- near-interfacial P_Si defect with H incorporated in HfO2-on-Si(001), top interface HfO2/Si(001), no. 1, 3.1 Å on the Si side: HSE06 (remark: one site in one model; its depth differs with its charge; not checked against measurements) binding energy (positive if bound) relative to interstitial H 7.9 Å into the Si (Fermi level at the VBM of Si) 1.87 eV, binding energy (positive if bound) relative to interstitial H 7.9 Å into the Si (Fermi level at mid-gap of Si) 1.87 eV, binding energy (positive if bound) relative to interstitial H 7.9 Å into the Si (Fermi level at the CBM of Si) 1.23 eV
- monoclinic ZrO2 (P21/c), N on O's site next to Si on Zr's site, charge 0, spin 1/2, on the O site with 4 Zr at a mean 2.21 Å, about C1 symmetry, nucleus: O with 3 Zr at 2.07 to 2.17 Å, 2.41 Å from the atom with the most spin: HSE06 (remark: this charge is never the stable one) net p spin on the atom (in its PAW sphere) 0.116 electrons
- alpha-quartz SiO2 (P3221), P on Si's site next to Sn on Si's site, net spin 1 μB at charge 0 and 0 μB at charge -1, in a metastable form at charge 0: r2SCAN (remark: this method missed its lab check) transition level above valence band (0/-1) 4.18 eV, transition level below conduction band (0/-1) 2.43 eV
- palladium (Pd) (Fm-3m), F_i center, HF and H2 partial pressures of 1 bar each, compound formation neglected: PBEsol on rescaled r²SCAN geometries (remark: not checked against measurements; run without spin, though r2SCAN would give the crystal moments) log10 of the solubility in F atoms per host atom (100 °C) -64.4, log10 of the solubility in F atoms per host atom (400 °C) -37.6, log10 of the solubility in F atoms per host atom (800 °C) -25.1
- hydroxylated anatase TiO2 (001) facet with 4.7 singly coordinated OH groups per nm², C atom (in C8H19O3Ti; bonded to O and 3 C; one of 2 alike) of the adsorbed product of the step O-Ti(OtBu)3* + H2O → O-Ti(OH)(OtBu)2* + tBuOH (earlier: Ti(OtBu)4 binds at O-H and loses OtBu as tBuOH), adsorbate coverage of 0.78 per nm²: PBEsol ΔSCF on r²SCAN+rVV10 geometries (remark: not checked against measurements; the real surface's full reconstruction is left out; the product may have lower forms) core-level C 1s binding-energy shift (relative to C bonded to O and 3 C in gaseous Ti(OtBu)4) 0.16 eV
- amorphous oxide with a metal composition of In:Ga:Zn = 3:2:1, O atom (bonded to 2 In and 1 Ga; to 2 In and 2 Ga without the defect; 3.36 Å from the defect) at an O vacancy holding two H (charge +2; as one H on metal and a hydroxyl; the missing O was bonded to 1 In, 1 Ga and 1 Zn; nearest metals Zn at 1.9 Å, Ga at 1.9 Å, In at 2.3 Å, Ga at 3.3 Å and In at 3.7 Å): HSE06 on r²SCAN geometries (remark: such values missed their lab check; a learned potential made the glass) quadrupole coupling C_Q of ¹⁷O 4.73 MHz
- zinc-blende CdTe (F-43m), F on Te's site, net spin 1 μB at charge 0 and 0 μB at charge -1: DD-r²SCAN (remark: one charge is never the lowest (negative U); it has rearranged away from the named sites; such values missed their lab check) vertical photoionization energy (electron release from charge -1) 1.29 eV, vertical emission energy if radiative (hole capture at charge -1) 0.51 eV, vertical photoionization energy (hole release from charge 0) 1.78 eV
- surface reaction CH2N_ads → CH2_ads + N_ads on CoSi2(110), Co/Si termination: harmonic transition-state theory on rev-vdW-DF2 (remark: this method missed its lab check on barriers) log10 of the forward rate constant in s⁻¹ (200 °C) -0.4, log10 of the forward rate constant in s⁻¹ (300 °C) 1.9, log10 of the forward rate constant in s⁻¹ (400 °C) 3.5, log10 of the backward rate constant in s⁻¹ (300 °C, per site at unit coverages) 0.0
- gaseous SnCl, name: tin monochloride: binary-encounter-Bethe (BEB) theory on G0W0 levels//ωB97X-D3(BJ) (remark: not checked against measurements) electron energy at the peak of the ionization cross section 53 eV
- Al2SiO5/GaN(0001) interface, added F atom (bonded to 1 Ga at 1.84 Å and 1 Al at 2.10 Å with an angle of 149°; 0.7 Å into the amorphous Al2SiO5 from the interface at the Ga face (0001) of GaN) at a Ga dangling bond (backed by three N) with added F (charge 0; 0.2 Å into the GaN from the interface at the Ga face (0001) of GaN) in a stack: r²SCAN ΔSCF on HSE06 geometries (remark: atoms' shifts narrowly missed their lab check; one small model of the interface) core-level F 1s binding energy (from the valence band maximum of GaN, calibrated to one measured line) 683.25 eV
- the reaction CH3CH2OH* → CH2CH2OH* + H* on Ru(0001) precovered with 1.3 dmpd per nm², 1.59 nm² cell, dmpd: 2,4-dimethylpentadienyl: rev-vdW-DF2 (remark: not checked against measurements) reaction energy (each species adsorbed separately) -0.18 eV
- aqueous conversion of [Pb(HSO4)(H2O)5]⁺ (roughly octahedral, singlet, ligand bound by 1 sulfuryl O, protonated at sulfuryl O) to [Pb(HSO4)(H2O)3]⁺ (seesaw, singlet, ligand bound by 1 sulfuryl O, protonated at sulfuryl O), balanced by liquid water; ligand, in any protonation state: sulfate: ωB97M-V/SMD//B3LYP-D4 with no outer waters (remark: not checked against measurements) standard Gibbs energy change at 25 °C -9.5 kJ/mol
- P21/c HfO2 with 9.38% of the cations replaced by La and 9.38% by V, zero stress, one Hf26La3V3O64 special quasirandom structure (SQS): r2SCAN (remark: not checked against measurements) mean optical permittivity 4.85
- α-aluminum oxide (R-3c), Ge_Al center, overall spin moment 1 μB when the defect charge is 0, 0 μB when it is -1: HISS (remark: one charge is never the lowest (negative U); such values missed their lab check) vertical emission energy if radiative (electron capture at charge 0) 1.58 eV, vertical photoionization energy (electron release from charge -1) 5.34 eV, vertical emission energy if radiative (hole capture at charge -1) 4.11 eV, vertical photoionization energy (hole release from charge 0) 7.87 eV
- Mg-Zr co-doped h-BN-like AlN (8.33% Mg, 8.33% Zr of cation sites), constrained to be planar, -2% biaxial strain relative to the wurtzite phase's (0001) plane, one Al40Mg4Zr4N48 SQS cell: r²SCAN+rVV10 effective coordination number of N 3.3, mean bond length of N 1.811 Å
- reaction Cu(hfac)(cod)* → Cu(cyclo[CCH2CH2CHCHCH2CH2CH])(hfac)* + H* on Al-terminated θ-CuAl2(001) precovered with 15.9 Al per nm², 1.83 nm² cell, cod: 1,5-cyclooctadiene, hfac: hexafluoroacetylacetonate: optB88-vdW//rev-vdW-DF2 (remark: the same calculation in rev-vdW-DF2 missed its lab check on clean surfaces' barriers; the surface itself rearranges) activation barrier from the adsorbed reactant 1.67 eV, energy of the transition state relative to the gas-phase reactant -1.59 eV